Within DFT-r2SCAN, Na4Pd3IrO8 (C2/m) is found to have a magnetic moment at the Ir site of 0.44 Bohr magnetons.

orthorhombic RuTa4C2 (Cmcm, #63) was studied in DFT-r2SCAN, where its volume per atom equals 14 Å^3/atom.